Calculated properties

* GaAs (P6_3mc, No. 186), 1/3[-12-10](10-10) slip, short-spacing cut, adjacent atomic layers separated by 1.15 Å: PBEsol on r²SCAN geometries (remark: not checked against measurements) unstable SFE with out-of-plane relaxation only 1768 mJ/m²
* Si on W's site in free-standing monolayer 2H-WSe2: HSE06 (remark: such sites, shapes and spins missed their lab check) overall spin moment when the charge is +1 1 μ_B, nearest-neighbor distance of the Si atom (to Se) in the +1 charge state 2.34 Å, Si Bader charge, charge state +1 1.67 e, nearest-neighbor distance of the Si atom (to Se) in the 0 charge state 2.36 Å, Si Bader charge, charge state 0 1.72 e, overall spin moment when the charge is -1 1 μ_B
* non-crystalline In-Ga oxide of metal composition In:Ga = 1:1, 12 O atoms (those within 4 Å of the defect) at an O vacancy (charge +2; the missing O was bonded to 2 In and 1 Ga; nearest metals In at 2.1 Å, In at 2.4 Å, Ga at 2.6 Å, Ga at 3.6 Å and In at 3.7 Å): r2SCAN (remark: not checked against measurements; a learned potential made the glass; includes a lasting rearrangement of the glass; without the cell's charged background, about 0.2 eV higher per unit of positive charge) site-averaged initial-state O 1s CLBE shift relative to the same sites without the defect -0.10 eV
* single gas-phase pair of neutral Zn and Re atoms, lowest-energy state found, classical scattering from the repulsive branch, Re incident on Zn at rest, as a function of laboratory energy: scalar-relativistic r²SCAN (remark: not checked against measurements) nuclear contribution to the stopping cross section at 385 eV 652 eV Å², nuclear contribution to the stopping cross section at 1154 eV 1250 eV Å², nuclear contribution to the stopping cross section at 3848 eV 2400 eV Å², nuclear contribution to the stopping cross section at 11544 eV 4070 eV Å²
* SiH2 adsorbed on bare W(110), coverage 0.88 per nm², intact: vdW-DF2 (remark: the same calculation in r2SCAN+rVV10 missed its lab check; at best metastable, as a reacted form is lower in r2SCAN+rVV10) adsorption energy, defined as E(adsorbate/surface) − E(surface) − E(free adsorbate) -3.44 eV
* OH-terminated m-HfO2(-111) (terminal OH: 2.3 nm⁻², bridging OH: 2.3 nm⁻²), Br atom (in Br2Hf; bonded to Hf, and to Hf of the surface; accepting an H bond from O) of the adsorbed product of the step O-H* + O-HfBr3* → (O)2HfBr2* + HBr (earlier: HfBr4 binds at O-H and loses Br as HBr), at a coverage of 0.76/nm²: PBEsol ΔSCF on r²SCAN+rVV10 geometries (remark: its lab check passed, but had no case like this; the product may have lower forms) BE(Br 3d5/2) relative to E_vac of the surface prior to adsorption (single-line experimental calibration) 73.78 eV
* amorphous SiO2 with 4.1 OH per nm², reaction Ru(acac)2(CO)2 → Ru(acac)2(CO)* + CO (Ru(acac)2(CO)2 = bis(acetylacetonato)dicarbonylruthenium), 1.45 nm² cell: r²SCAN+rVV10 (remark: not checked against measurements; one patch of a glass that a learned potential made; the slab has a lower form) ΔE, separated reactants → adsorbed products 0.22 eV, net reaction energy with reactants and products at infinite separation 0.46 eV, energy of desorption of the volatile product 0.24 eV
* SiH3(NiPr2)/a-Al2O3 with 7.2 surface OH groups per nm², molecular adsorption, coverage 0.90 nm⁻²: rev-vdW-DF2//r²SCAN+rVV10 (remark: not checked against measurements; one small patch, and a learned potential made the glass; the surface is metastable, as it has a lower form) adsorption energy, defined as E(adsorbate/surface) − E(surface) − E(free adsorbate) -0.86 eV